## Cu2ZnTiTe4 [P31, No. 144], temperature: 900, doping: 19
scattering in proportion to the density of states in r²SCAN with spin-orbit coupling results
Seebeck coefficient with 10¹⁹ electrons per cm³ at 900 K, with scattering in proportion to the density of states: -519 μV/K
Seebeck coefficient with 10¹⁹ holes per cm³ at 900 K, with scattering in proportion to the density of states: 411 μV/K

## TlBiS4 [Ibca], temperature: 900, bands: hse06, doping: 19
Boltzmann transport with scattering in proportion to the density of states (r²SCAN's bands fitted to HSE06's, with spin-orbit coupling) results
Seebeck coefficient with 10¹⁹ electrons per cm³ at 900 K, with scattering in proportion to the density of states: -125 μV/K
Seebeck coefficient with 10¹⁹ holes per cm³ at 900 K, with scattering in proportion to the density of states: 192 μV/K

## Zn2BiSb3 [P41, No. 76], temperature: 900, bands: hse06, doping: 19
Boltzmann transport with scattering in proportion to the density of states (r²SCAN's bands fitted to HSE06's, with spin-orbit coupling) results
Seebeck coefficient with 10¹⁹ electrons per cm³ at 900 K, with scattering in proportion to the density of states: -444 μV/K
Seebeck coefficient with 10¹⁹ holes per cm³ at 900 K, with scattering in proportion to the density of states: 385 μV/K